DFT results

crystal & symmetry & functional & result \\
\hline
Rb4CuAlTe4 & I222 & HSE06 & computed VBM–CBM gap 2.78 eV \\
PtSc2MoO6 & Cmmm & r2SCAN & ρ 6.79 g/cm^3; energy relative to the most stable decomposition products 334 meV per atom; cohesion energy 6.10 eV/atom \\
BaHB2O4(OH) & P1 & HSE06 & computed VBM–CBM gap 6.99 eV \\
NaAgS & Pnma & HSEsol & computed VBM–CBM gap 1.01 eV \\
La2BrCl2 & R3m & HSEsol & ΔHf -1.95 eV/atom \\
CsPbBr3 & Pmmn & HSEsol & net spin moment 0.00 μB per atom \\
Mg3Mn2Co2H12 & Pm & r2SCAN & ΔHf -0.07 eV/atom \\
K2Be3SiAs4 & Cm & DD-RSH-CAM with spin-orbit coupling & computed VBM–CBM gap 0.75 eV \\
CsHgSbSe3 & Cmc21 & r2SCAN+rVV10 & net spin moment 0.00 μB per atom \\
Li2GeSe2S & Cmc21 & r2SCAN+rVV10 & net spin moment 0.00 μB per atom \\
Tl3Cu8S8 & I4/mmm & r2SCAN+rVV10 & ΔHf -0.30 eV/atom \\
K2PtCl5 & P4/mmm & HSEsol & net spin moment 0.00 μB per atom \\
BiMg2AlO6 & R3 & PBEsol, quasi-harmonic to first order & αL (directional mean, 300 K, PBEsol) 8.2 ppm/K; average linear thermal expansion coefficient from 300 to 1000 K calculated with PBEsol 10.2 ppm/K; average Grüneisen parameter at 300 K (PBEsol) 1.32; isochoric thermal pressure coefficient at 300 K calculated with the PBEsol functional 3.84 MPa/K \\
Li3Cu2Ga5Se10 & C222 & HSE06 & computed smallest direct band-gap energy Eg,dir 2.18 eV \\
YMg5Pt6Sn3 & P31m & PBE & ΔHf -0.76 eV/atom \\
CsLaF4 & P4/mmm & r2SCAN+rVV10 & ρ 4.96 g/cm^3; cohesion energy 5.43 eV/atom \\